Relaxed structures from a DFT study of Hf on In's site next to N on O's site in In2O3 (Ia-3)

They can include metastable forms and reference structures, such as a clean host or a free molecule. Learned potentials proposed many of the starting structures, and made any amorphous part.

A periodic cell (HfIn63NO95, charge +2), relaxed in HSE06:
160
Lattice="-10.1395 0 10.1395 -10.1395 0 -10.1395 0 -10.1395 -10.1395" pbc="T T T"
O -8.957 -9.025 -16.799
O -11.711 -8.942 -16.375
In -10.15 -7.6 -15.562
In -7.632 -9.804 -15.214
O -13.644 -8.933 -14.101
O -9.06 -8.569 -14.022
O -11.257 -6.566 -14.028
O -6.311 -9.03 -13.65
In -14.859 -10.138 -12.672
In -9.817 -10.136 -12.673
In -12.675 -7.588 -12.672
In -7.625 -7.609 -12.674
In -10.478 -5.051 -12.654
O -11.35 -9.012 -11.703
O -8.947 -6.173 -11.701
O -3.974 -8.587 -11.351
O -8.593 -8.94 -11.253
O -14.098 -8.576 -11.339
O -6.195 -6.641 -11.336
O -11.701 -6.243 -11.258
O -11.249 -3.458 -11.342
In -10.144 -7.6 -10.477
In -2.572 -9.861 -10.179
In -12.675 -9.799 -10.128
In -7.602 -5.421 -10.135
In -12.675 -4.728 -10.122
In -15.193 -7.602 -9.794
In -5.074 -7.617 -9.81
In -10.145 -2.534 -9.786
O -1.118 -8.6 -9.082
O -16.782 -8.934 -9.044
O -6.644 -8.947 -9.015
O -13.637 -6.269 -9.026
O -3.495 -6.276 -9.045
O -8.575 -3.865 -9.041
O -11.712 -1.205 -9.019
O -11.252 -8.579 -8.938
O -9.024 -6.634 -8.936
O -14.101 -3.506 -8.934
O -14.017 -9.026 -8.568
O -3.866 -9.038 -8.595
O -16.389 -6.187 -8.57
O -6.256 -6.189 -8.577
O -11.335 -3.956 -8.579
O -8.942 -1.118 -8.609
In -15.559 -10.136 -7.605
In -10.483 -10.127 -7.581
In -5.405 -10.138 -7.61
In -17.726 -7.602 -7.586
In -12.673 -7.593 -7.61
In -7.597 -7.595 -7.605
In -2.539 -7.612 -7.637
In -14.853 -5.069 -7.599
In -9.797 -5.068 -7.607
In -4.723 -5.077 -7.61
In -12.677 -2.538 -7.596
In -7.6 -2.545 -7.604
In -10.488 -0.004 -7.627
O -1.193 -6.19 -6.655
O -8.946 -9.015 -6.592
O -11.333 -6.179 -6.636
O -16.392 -3.951 -6.635
O -6.254 -3.956 -6.636
O -14.022 -1.113 -6.63
O -16.335 -8.583 -6.272
O -6.173 -8.574 -6.266
O -14.098 -6.632 -6.267
O -3.943 -6.631 -6.28
O -9.024 -3.504 -6.273
O -11.253 -1.558 -6.267
O -11.707 -8.931 -6.183
O -18.708 -6.27 -6.175
O -8.567 -6.268 -6.172
O -13.636 -3.871 -6.175
O -3.49 -3.871 -6.17
O -6.641 -1.196 -6.189
In -10.135 -7.588 -5.42
In -15.195 -2.535 -5.407
In -5.073 -2.538 -5.411
In -7.58 -9.793 -5.1
In -12.676 -5.416 -5.07
In -2.529 -5.397 -5.076
In -17.701 -4.754 -5.087
In -7.601 -4.713 -5.076
In -12.674 -0.338 -5.075
In -15.245 -7.589 -4.742
In -5.049 -7.599 -4.742
In -10.147 -2.537 -4.731
O -13.746 -8.941 -4.008
O -6.616 -6.256 -3.971
O -8.596 -1.197 -3.954
O -11.236 -6.653 -3.882
O -16.77 -6.266 -3.944
O -11.702 -3.886 -3.947
O -1.552 -3.742 -3.93
O -16.319 -3.509 -3.873
O -6.179 -3.487 -3.871
O -14.099 -1.559 -3.863
O -3.898 -1.563 -3.88
O -9.011 -8.605 -3.81
O -6.296 -9.033 -3.493
O -14 -6.197 -3.504
O -3.864 -6.168 -3.518
O -19.064 -3.963 -3.517
O -8.942 -3.965 -3.508
O -11.35 -1.12 -3.501
In -12.686 -7.67 -2.594
In -10.479 -5.086 -2.552
Hf -9.61 -10.1 -2.498
In -7.559 -7.541 -2.54
In -15.534 -5.094 -2.522
In -5.403 -5.056 -2.548
In -17.716 -2.586 -2.532
In -12.673 -2.545 -2.533
In -7.629 -2.528 -2.533
In -2.604 -2.543 -2.473
In -4.78 0 -2.534
N -11.524 -9.527 -1.969
O -8.919 -6.176 -1.554
O -14.004 -3.97 -1.56
O -16.439 -1.105 -1.579
O -6.308 -1.114 -1.562
O -3.878 -3.986 -1.543
O -19.161 -1.519 -1.25
O -6.171 -6.626 -1.193
O -11.257 -3.561 -1.18
O -9.058 -1.564 -1.182
O -8.667 -8.927 -1.08
O -11.683 -6.38 -1.134
O -16.762 -3.877 -1.107
O -6.637 -3.872 -1.128
O -13.646 -1.203 -1.1
O -3.603 -1.24 -1.096
In -10.088 -7.495 -0.267
In -5.114 -2.555 -0.317
In -15.192 -2.548 -0.335
In -7.562 -5.385 0.02
In -12.668 -4.755 -0.005
In -17.706 -0.356 0.042
In -7.631 -0.334 0.006
In -10.148 -2.539 0.354
O -8.568 -3.866 1.108
O -8.985 -6.604 1.229
O -14.084 -3.52 1.202
O -16.31 -1.573 1.197
O -6.198 -1.555 1.206
O -11.709 -1.195 1.178
O -11.331 -3.952 1.583
O -8.959 -1.113 1.596
In -9.789 -5.073 2.533
In -12.681 -2.544 2.549
In -7.586 -2.535 2.521
O -14.029 -1.125 3.49
O -8.993 -3.534 3.837
O -11.284 -1.521 4.043
O -6.65 -1.207 3.983
In -12.77 -0.275 5.025
In -10.087 -2.646 5.332
O -8.743 -1.192 6.164
O -11.556 -0.507 7.138

A periodic cell (HfIn63NO95, charge +1, net moment 1 μB), relaxed in HSE06:
160
Lattice="-10.1395 0 10.1395 -10.1395 0 -10.1395 0 -10.1395 -10.1395" pbc="T T T"
O -8.941 -9.028 -16.775
O -11.7 -8.918 -16.312
In -10.103 -7.623 -15.546
In -7.596 -9.801 -15.205
O -13.667 -8.911 -14.113
O -11.218 -6.572 -14.064
O -9.017 -8.577 -14.006
O -6.26 -9.023 -13.642
In -4.727 -10.135 -12.67
In -12.678 -7.598 -12.668
In -7.594 -7.609 -12.667
In -10.453 -5.063 -12.649
O -11.342 -9.008 -11.725
O -8.93 -6.187 -11.701
O -11.246 -3.5 -11.356
O -8.579 -8.947 -11.254
O -14.102 -8.58 -11.338
O -3.951 -8.568 -11.323
O -6.178 -6.633 -11.327
O -11.691 -6.255 -11.267
In -10.134 -7.606 -10.484
In -12.679 -9.791 -10.145
In -2.532 -9.793 -10.139
In -7.599 -5.411 -10.136
In -12.672 -4.724 -10.138
In -15.213 -7.604 -9.799
In -5.074 -7.61 -9.792
In -10.135 -2.533 -9.797
O -16.775 -8.946 -9.025
O -6.638 -8.948 -9.031
O -11.257 -8.572 -8.955
O -13.643 -6.265 -9.033
O -3.499 -6.263 -8.969
O -8.567 -3.875 -9.021
O -11.704 -1.191 -9.026
O -1.114 -8.569 -8.935
O -9.024 -6.632 -8.947
O -14.094 -3.501 -8.942
O -14.015 -9.026 -8.573
O -3.878 -9.02 -8.56
O -16.407 -6.185 -8.576
O -6.259 -6.191 -8.564
O -11.33 -3.949 -8.583
O -8.942 -1.115 -8.574
In -15.552 -10.138 -7.606
In -10.484 -10.133 -7.613
In -17.74 -7.607 -7.61
In -12.675 -7.601 -7.607
In -7.619 -7.611 -7.617
In -2.536 -7.628 -7.603
In -14.867 -5.069 -7.606
In -9.794 -5.066 -7.604
In -4.736 -5.06 -7.617
In -12.675 -2.532 -7.605
In -7.601 -2.532 -7.605
In -10.477 -0.005 -7.606
O -8.95 -9.023 -6.638
O -11.332 -6.181 -6.637
O -1.243 -6.134 -6.602
O -16.408 -3.958 -6.635
O -6.229 -3.947 -6.627
O -14.014 -1.109 -6.634
O -16.326 -8.572 -6.264
O -6.192 -8.586 -6.29
O -14.093 -6.632 -6.267
O -9.012 -3.502 -6.265
O -11.255 -1.555 -6.265
O -11.708 -8.945 -6.19
O -3.925 -6.594 -6.154
O -18.736 -6.263 -6.195
O -8.566 -6.265 -6.184
O -13.644 -3.87 -6.184
O -3.436 -3.897 -6.164
O -6.634 -1.193 -6.186
In -10.145 -7.6 -5.412
In -15.211 -2.535 -5.412
In -5.076 -2.522 -5.402
In -7.624 -9.808 -5.081
In -12.677 -5.409 -5.071
Hf -2.472 -5.373 -5.104
In -17.746 -4.727 -5.071
In -7.602 -4.73 -5.071
In -12.678 -0.339 -5.07
In -5.123 -7.664 -4.753
In -15.208 -7.601 -4.729
In -10.14 -2.535 -4.729
O -13.643 -8.948 -3.95
O -16.784 -6.263 -3.956
O -6.599 -6.291 -3.976
O -11.708 -3.869 -3.955
O -1.604 -3.883 -4.007
O -8.58 -1.194 -3.958
O -9.028 -8.574 -3.878
O -11.26 -6.632 -3.873
O -16.332 -3.502 -3.875
O -6.205 -3.498 -3.882
O -14.097 -1.552 -3.874
O -3.95 -1.571 -3.874
O -6.281 -9.047 -3.51
O -14.019 -6.184 -3.505
N -3.757 -6.013 -3.498
O -8.945 -3.963 -3.507
O -19.107 -3.942 -3.512
O -11.342 -1.106 -3.507
In -9.797 -10.138 -2.53
In -12.678 -7.602 -2.535
In -7.609 -7.612 -2.534
In -15.553 -5.068 -2.535
In -10.487 -5.069 -2.535
In -5.43 -5.051 -2.53
In -17.743 -2.533 -2.531
In -12.675 -2.534 -2.534
In -7.613 -2.531 -2.537
In -2.534 -2.518 -2.522
In -14.872 -0.005 -2.529
In -9.799 -0.001 -2.537
O -11.335 -9.024 -1.564
O -8.948 -6.188 -1.57
O -14.015 -3.957 -1.555
O -3.859 -3.942 -1.557
O -16.405 -1.116 -1.562
O -6.265 -1.117 -1.568
O -6.196 -6.639 -1.2
O -11.256 -3.506 -1.192
O -19.164 -1.567 -1.195
O -9.028 -1.565 -1.199
O -8.576 -8.946 -1.113
O -11.714 -6.266 -1.105
O -16.776 -3.875 -1.116
O -6.633 -3.875 -1.12
O -13.643 -1.196 -1.114
O -3.506 -1.185 -1.111
In -10.141 -7.604 -0.346
In -15.209 -2.535 -0.343
In -5.069 -2.532 -0.342
In -7.606 -5.417 -0.005
In -12.671 -4.728 0.006
In -17.743 -0.344 0.001
In -7.608 -0.346 -0.005
In -10.137 -2.534 0.338
O -8.57 -3.874 1.106
O -11.703 -1.189 1.104
O -9.035 -6.634 1.198
O -14.09 -3.506 1.207
O -16.319 -1.569 1.197
O -6.188 -1.57 1.19
O -11.332 -3.955 1.572
O -8.946 -1.117 1.565
In -9.783 -5.062 2.52
In -12.669 -2.512 2.516
In -7.604 -2.538 2.53
In -5.419 -0.017 2.523
O -14.018 -1.134 3.506
O -9.028 -3.506 3.873
O -11.255 -1.563 3.871
O -6.64 -1.199 3.951
In -12.674 -0.34 5.069
In -10.123 -2.51 5.404
O -8.574 -1.193 6.189
O -11.33 -1.127 6.634

A periodic cell (HfIn63NO95), relaxed in HSE06:
160
Lattice="-10.1395 0 10.1395 -10.1395 0 -10.1395 0 -10.1395 -10.1395" pbc="T T T"
O -8.942 -9.026 -16.775
O -11.699 -8.929 -16.329
In -10.123 -7.616 -15.55
In -7.602 -9.801 -15.205
O -13.635 -8.985 -14.088
O -11.214 -6.576 -14.055
O -9.022 -8.577 -14.011
O -6.262 -9.023 -13.643
In -9.807 -10.136 -12.67
In -4.727 -10.137 -12.672
In -12.73 -7.559 -12.666
In -7.603 -7.609 -12.674
In -10.469 -5.067 -12.656
O -11.35 -8.994 -11.726
O -8.934 -6.186 -11.709
O -11.243 -3.495 -11.354
O -8.579 -8.947 -11.253
O -14.108 -8.593 -11.315
O -3.955 -8.568 -11.339
O -6.185 -6.638 -11.339
O -11.687 -6.249 -11.247
In -10.144 -7.604 -10.487
In -12.676 -9.792 -10.148
In -2.534 -9.793 -10.144
In -7.607 -5.415 -10.142
In -12.678 -4.72 -10.138
In -15.217 -7.606 -9.794
In -5.074 -7.609 -9.804
In -10.137 -2.531 -9.797
O -16.779 -8.949 -9.018
O -6.637 -8.944 -9.019
O -9.024 -6.638 -8.95
O -13.646 -6.264 -9.028
O -3.503 -6.267 -9.048
O -8.572 -3.875 -9.025
O -11.703 -1.19 -9.025
O -11.256 -8.576 -8.949
O -1.113 -8.566 -8.945
O -14.098 -3.499 -8.93
O -14.015 -9.028 -8.562
O -3.877 -9.026 -8.58
O -16.409 -6.184 -8.565
O -6.266 -6.186 -8.583
O -11.332 -3.948 -8.581
O -8.943 -1.115 -8.573
In -10.48 -10.134 -7.607
In -5.413 -10.132 -7.595
In -17.745 -7.604 -7.607
In -12.676 -7.604 -7.607
In -7.601 -7.601 -7.6
In -2.537 -7.61 -7.625
In -14.867 -5.069 -7.604
In -9.797 -5.07 -7.61
In -4.73 -5.073 -7.63
In -12.676 -2.532 -7.603
In -7.6 -2.537 -7.606
In -10.481 0 -7.605
O -8.937 -9.023 -6.634
O -11.337 -6.184 -6.642
O -1.245 -6.142 -6.581
O -16.408 -3.954 -6.633
O -6.238 -3.952 -6.638
O -14.013 -1.112 -6.634
O -16.328 -8.573 -6.262
O -6.165 -8.55 -6.252
O -14.095 -6.636 -6.265
O -3.922 -6.603 -6.308
O -9.017 -3.5 -6.265
O -11.253 -1.562 -6.263
O -11.703 -8.947 -6.187
O -18.731 -6.263 -6.19
O -8.58 -6.257 -6.199
O -13.644 -3.875 -6.183
O -6.635 -1.194 -6.188
O -3.452 -3.9 -6.138
In -10.137 -7.602 -5.416
In -15.212 -2.536 -5.413
In -5.075 -2.535 -5.405
In -7.593 -9.782 -5.061
In -12.676 -5.414 -5.072
In -17.752 -4.726 -5.07
In -7.611 -4.723 -5.064
In -12.673 -0.346 -5.067
Hf -2.552 -5.421 -5.04
In -15.211 -7.603 -4.728
In -5.063 -7.573 -4.699
In -10.137 -2.533 -4.722
O -13.643 -8.946 -3.958
O -16.784 -6.265 -3.96
O -6.706 -6.265 -3.95
O -11.708 -3.878 -3.955
O -1.612 -3.889 -4.003
O -9.035 -8.576 -3.874
O -11.258 -6.636 -3.881
O -16.339 -3.507 -3.876
O -6.198 -3.492 -3.882
O -14.097 -1.591 -3.873
O -3.952 -1.566 -3.875
O -8.574 -1.19 -3.95
N -3.839 -6.139 -3.579
O -6.269 -9.026 -3.496
O -14.021 -6.184 -3.506
O -19.108 -3.942 -3.508
O -8.956 -3.945 -3.5
O -11.332 -1.122 -3.5
In -5.373 -5.084 -2.558
In -9.795 -10.137 -2.535
In -12.675 -7.604 -2.539
In -7.61 -7.6 -2.531
In -15.558 -5.07 -2.536
In -10.484 -5.07 -2.537
In -17.744 -2.53 -2.534
In -12.677 -2.54 -2.536
In -7.602 -2.538 -2.532
In -2.54 -2.526 -2.525
In -14.863 -0.005 -2.541
O -11.335 -9.025 -1.569
O -8.955 -6.181 -1.556
O -14.02 -3.959 -1.558
O -16.402 -1.118 -1.565
O -6.266 -1.11 -1.562
O -3.864 -3.917 -1.533
O -6.196 -6.639 -1.183
O -11.257 -3.505 -1.19
O -19.162 -1.563 -1.195
O -9.026 -1.564 -1.192
O -8.577 -8.944 -1.111
O -11.708 -6.266 -1.122
O -16.778 -3.876 -1.116
O -6.622 -3.883 -1.129
O -13.639 -1.204 -1.112
O -3.505 -1.179 -1.114
In -10.139 -7.6 -0.348
In -15.208 -2.535 -0.343
In -5.073 -2.533 -0.339
In -7.599 -5.409 -0.006
In -12.672 -4.728 -0.007
In -17.741 -0.342 -0.002
In -7.606 -0.342 0.002
In -10.137 -2.535 0.343
O -8.572 -3.873 1.115
O -11.704 -1.193 1.113
O -9.036 -6.631 1.204
O -14.089 -3.504 1.211
O -16.321 -1.569 1.194
O -6.186 -1.561 1.198
O -11.335 -3.96 1.572
O -8.946 -1.115 1.569
In -9.799 -5.068 2.537
In -12.669 -2.529 2.532
In -7.603 -2.531 2.535
In -15.553 -0.002 2.537
O -14.018 -1.136 3.507
O -9.027 -3.502 3.875
O -11.255 -1.565 3.874
O -6.635 -1.186 3.957
In -12.675 -0.344 5.069
In -10.134 -2.521 5.41
O -8.57 -1.19 6.184
O -11.332 -1.128 6.635

A periodic cell (HfIn63NO95, charge +2), relaxed in DD-r2SCAN (23.2% exact exchange):
160
Lattice="-10.079 0 10.079 -10.079 0 -10.079 0 -10.079 -10.079" pbc="T T T"
O -8.901 -8.974 -16.701
O -11.641 -8.888 -16.276
In -10.09 -7.556 -15.469
In -7.587 -9.747 -15.125
O -13.56 -8.879 -14.02
O -9.008 -8.519 -13.937
O -11.186 -6.53 -13.943
O -6.274 -8.98 -13.569
In -9.757 -10.077 -12.599
In -7.58 -7.564 -12.6
In -12.598 -7.544 -12.598
In -10.414 -5.022 -12.579
O -11.283 -8.962 -11.634
O -8.891 -6.133 -11.633
O -14.016 -8.525 -11.274
O -3.951 -8.535 -11.284
O -6.154 -6.603 -11.271
O -11.179 -3.438 -11.279
O -8.541 -8.886 -11.184
O -11.631 -6.209 -11.189
In -10.083 -7.555 -10.414
In -2.562 -9.804 -10.113
In -12.597 -9.742 -10.069
In -7.555 -5.389 -10.075
In -12.599 -4.7 -10.064
In -5.045 -7.572 -9.751
In -15.101 -7.557 -9.738
In -10.082 -2.52 -9.73
O -16.681 -8.879 -8.995
O -6.604 -8.893 -8.965
O -1.112 -8.551 -9.027
O -13.554 -6.234 -8.976
O -3.474 -6.242 -8.994
O -8.521 -3.841 -8.991
O -11.642 -1.202 -8.97
O -11.18 -8.528 -8.883
O -8.972 -6.595 -8.881
O -14.019 -3.485 -8.881
O -8.886 -1.108 -8.559
O -13.93 -8.975 -8.517
O -3.843 -8.987 -8.541
O -16.293 -6.148 -8.519
O -6.22 -6.15 -8.526
O -11.267 -3.936 -8.529
In -15.464 -10.076 -7.561
In -7.552 -7.551 -7.56
In -2.524 -7.567 -7.592
In -12.596 -7.549 -7.565
In -14.764 -5.041 -7.555
In -9.738 -5.039 -7.562
In -4.694 -5.047 -7.565
In -12.6 -2.524 -7.552
In -7.554 -2.53 -7.56
In -10.425 -0.005 -7.584
In -10.419 -10.069 -7.537
In -17.62 -7.558 -7.543
O -8.889 -8.966 -6.556
O -1.188 -6.151 -6.617
O -11.266 -6.141 -6.597
O -16.296 -3.932 -6.598
O -6.218 -3.935 -6.598
O -13.935 -1.105 -6.592
O -16.235 -8.532 -6.238
O -6.133 -8.525 -6.231
O -14.016 -6.595 -6.233
O -3.921 -6.592 -6.245
O -8.972 -3.483 -6.239
O -11.182 -1.551 -6.234
O -6.601 -1.191 -6.151
O -11.635 -8.876 -6.141
O -18.598 -6.236 -6.137
O -8.515 -6.234 -6.134
O -13.553 -3.848 -6.137
O -3.469 -3.846 -6.132
In -10.073 -7.544 -5.388
In -15.103 -2.522 -5.376
In -5.042 -2.522 -5.38
In -7.532 -9.736 -5.072
In -17.596 -4.727 -5.058
In -12.6 -5.384 -5.041
In -2.513 -5.364 -5.046
In -7.555 -4.686 -5.047
In -12.597 -0.337 -5.046
In -5.018 -7.555 -4.715
In -15.155 -7.544 -4.716
In -10.086 -2.523 -4.705
O -13.662 -8.885 -3.985
O -6.576 -6.222 -3.951
O -11.168 -6.616 -3.857
O -16.672 -6.231 -3.923
O -11.632 -3.862 -3.928
O -1.545 -3.721 -3.912
O -16.218 -3.49 -3.85
O -3.88 -1.554 -3.857
O -8.543 -1.193 -3.934
O -8.958 -8.551 -3.792
O -6.139 -3.466 -3.847
O -14.017 -1.552 -3.84
O -6.259 -8.983 -3.473
O -13.916 -6.156 -3.486
O -3.838 -6.129 -3.497
O -18.949 -3.942 -3.498
O -8.886 -3.946 -3.488
O -11.283 -1.112 -3.481
In -12.616 -7.62 -2.579
Hf -9.551 -10.044 -2.488
In -7.513 -7.498 -2.526
In -15.442 -5.064 -2.509
In -10.416 -5.057 -2.538
In -5.37 -5.026 -2.535
In -17.608 -2.572 -2.52
In -12.597 -2.531 -2.52
In -7.583 -2.514 -2.52
In -2.586 -2.526 -2.461
In -14.769 0 -2.519
In -4.751 -0.002 -2.521
N -11.456 -9.473 -1.958
O -13.918 -3.95 -1.552
O -16.341 -1.097 -1.572
O -6.272 -1.106 -1.555
O -8.866 -6.14 -1.547
O -3.852 -3.964 -1.536
O -6.131 -6.588 -1.189
O -11.186 -3.541 -1.177
O -9.006 -1.556 -1.179
O -19.046 -1.516 -1.244
O -8.611 -8.875 -1.075
O -11.617 -6.345 -1.126
O -16.662 -3.853 -1.099
O -6.599 -3.849 -1.121
O -13.562 -1.199 -1.093
O -3.58 -1.234 -1.088
In -10.03 -7.455 -0.269
In -15.101 -2.533 -0.334
In -5.083 -2.541 -0.318
In -7.518 -5.355 0.018
In -12.592 -4.728 -0.007
In -17.599 -0.353 0.039
In -7.584 -0.333 0.005
In -10.087 -2.525 0.349
O -8.517 -3.844 1.096
O -8.935 -6.57 1.221
O -14.002 -3.499 1.195
O -16.209 -1.564 1.19
O -6.158 -1.547 1.198
O -11.639 -1.191 1.166
O -11.266 -3.933 1.572
O -8.902 -1.106 1.585
In -9.732 -5.044 2.516
In -12.604 -2.529 2.534
In -7.54 -2.522 2.504
In -5.373 -0.001 2.514
O -13.942 -1.116 3.468
O -8.942 -3.513 3.81
O -11.214 -1.513 4.012
O -6.609 -1.205 3.96
In -12.69 -0.274 4.998
In -10.029 -2.63 5.299
O -8.682 -1.189 6.121
O -11.49 -0.518 7.079

A periodic cell (HfIn63NO95, charge +1, net moment 1 μB), relaxed in DD-r2SCAN (23.2% exact exchange):
160
Lattice="-10.079 0 10.079 -10.079 0 -10.079 0 -10.079 -10.079" pbc="T T T"
O -8.885 -8.978 -16.675
O -11.63 -8.865 -16.211
In -10.042 -7.579 -15.454
In -7.551 -9.744 -15.113
O -13.584 -8.854 -14.031
O -11.147 -6.535 -13.976
O -8.966 -8.525 -13.919
O -6.225 -8.973 -13.56
In -4.7 -10.076 -12.593
In -12.598 -7.556 -12.592
In -7.548 -7.565 -12.59
In -10.389 -5.032 -12.572
O -11.275 -8.959 -11.654
O -8.874 -6.148 -11.631
O -14.019 -8.528 -11.272
O -3.931 -8.518 -11.258
O -6.138 -6.594 -11.261
O -11.177 -3.479 -11.288
O -8.527 -8.892 -11.184
O -11.621 -6.22 -11.196
In -10.073 -7.561 -10.419
In -12.603 -9.733 -10.083
In -2.517 -9.736 -10.077
In -7.553 -5.379 -10.074
In -12.597 -4.697 -10.076
In -15.122 -7.559 -9.741
In -5.043 -7.565 -9.734
In -10.075 -2.519 -9.737
O -16.675 -8.891 -8.974
O -6.598 -8.894 -8.98
O -13.562 -6.23 -8.981
O -8.515 -3.85 -8.969
O -11.634 -1.187 -8.974
O -11.187 -8.52 -8.898
O -1.105 -8.518 -8.879
O -8.973 -6.593 -8.891
O -3.478 -6.229 -8.919
O -14.013 -3.48 -8.886
O -13.929 -8.975 -8.521
O -3.853 -8.97 -8.509
O -6.225 -6.152 -8.511
O -16.311 -6.145 -8.524
O -11.264 -3.93 -8.53
O -8.886 -1.107 -8.522
In -10.421 -10.074 -7.567
In -17.634 -7.562 -7.564
In -12.6 -7.556 -7.561
In -7.575 -7.567 -7.571
In -2.522 -7.584 -7.557
In -14.779 -5.039 -7.56
In -9.737 -5.037 -7.558
In -4.709 -5.031 -7.57
In -12.599 -2.518 -7.558
In -7.555 -2.518 -7.558
In -10.414 -0.005 -7.56
O -8.895 -8.973 -6.598
O -11.267 -6.142 -6.597
O -1.232 -6.101 -6.566
O -16.312 -3.938 -6.595
O -6.196 -3.927 -6.586
O -13.929 -1.099 -6.594
O -6.152 -8.535 -6.256
O -16.225 -8.522 -6.228
O -14.013 -6.594 -6.231
O -18.622 -6.228 -6.154
O -8.962 -3.482 -6.229
O -11.185 -1.547 -6.229
O -11.638 -8.89 -6.149
O -3.904 -6.556 -6.123
O -8.515 -6.231 -6.144
O -3.419 -3.87 -6.126
O -13.563 -3.845 -6.144
O -6.595 -1.189 -6.145
In -10.084 -7.555 -5.379
In -15.12 -2.52 -5.378
In -5.047 -2.508 -5.368
In -7.579 -9.75 -5.05
Hf -2.456 -5.339 -5.074
In -12.601 -5.377 -5.039
In -17.64 -4.7 -5.04
In -7.558 -4.703 -5.04
In -12.602 -0.336 -5.039
In -15.118 -7.557 -4.7
In -5.093 -7.618 -4.725
In -10.08 -2.521 -4.7
O -6.56 -6.255 -3.954
O -1.59 -3.856 -3.981
O -13.562 -8.894 -3.929
O -8.976 -8.523 -3.852
O -16.684 -6.229 -3.934
O -11.639 -3.845 -3.933
O -6.167 -3.476 -3.855
O -8.529 -1.19 -3.936
O -11.19 -6.594 -3.847
O -16.231 -3.481 -3.849
O -3.929 -1.564 -3.847
O -14.016 -1.543 -3.848
O -6.244 -8.996 -3.489
O -13.933 -6.145 -3.483
N -3.734 -5.972 -3.47
O -18.988 -3.921 -3.49
O -8.891 -3.943 -3.484
O -11.277 -1.097 -3.485
In -12.602 -7.558 -2.519
In -7.565 -7.567 -2.518
In -15.46 -5.039 -2.52
In -10.425 -5.039 -2.519
In -5.404 -5.019 -2.51
In -17.637 -2.519 -2.515
In -12.6 -2.519 -2.517
In -7.569 -2.516 -2.52
In -2.519 -2.503 -2.505
In -14.784 -0.005 -2.513
In -9.741 -0.002 -2.52
O -11.27 -8.975 -1.554
O -8.893 -6.149 -1.561
O -16.309 -1.107 -1.552
O -6.23 -1.108 -1.558
O -13.929 -3.937 -1.546
O -3.836 -3.922 -1.547
O -6.157 -6.6 -1.193
O -11.187 -3.486 -1.185
O -19.052 -1.559 -1.189
O -8.978 -1.556 -1.192
O -8.524 -8.891 -1.103
O -11.645 -6.232 -1.094
O -16.676 -3.85 -1.105
O -6.598 -3.849 -1.107
O -13.561 -1.192 -1.103
O -3.486 -1.181 -1.1
In -10.081 -7.56 -0.343
In -15.119 -2.521 -0.339
In -5.039 -2.518 -0.338
In -7.562 -5.385 -0.003
In -12.597 -4.702 0.006
In -17.637 -0.342 0.002
In -7.563 -0.344 -0.004
In -10.077 -2.52 0.337
O -8.52 -3.85 1.098
O -11.633 -1.185 1.095
O -8.983 -6.597 1.193
O -14.01 -3.485 1.203
O -16.22 -1.56 1.193
O -6.15 -1.562 1.186
O -11.268 -3.936 1.565
O -8.891 -1.108 1.557
In -9.725 -5.033 2.505
In -12.595 -2.496 2.5
In -7.559 -2.524 2.517
In -15.458 0.001 2.519
In -5.386 -0.018 2.508
O -13.933 -1.124 3.486
O -8.978 -3.486 3.849
O -11.186 -1.555 3.847
O -6.601 -1.194 3.932
In -12.599 -0.338 5.039
In -10.062 -2.494 5.372
O -8.521 -1.188 6.15
O -11.265 -1.117 6.595
In -9.739 0.001 7.565
